Within r²SCAN with hybrid band edges, Al2O3/InAlAs2(001) (remark: a learned potential made the glass; this method failed its lab check) is found to have a valence band offset (barrier for holes) of 4.21 eV and an internal photoemission barrier of 2.90 eV.

Sm0.7Ba0.3O1.35/GaN was studied in r²SCAN with hybrid band edges (remark: a learned potential made the glass; 4f levels left out), where its valence band offset (barrier for holes) equals 0.30 eV.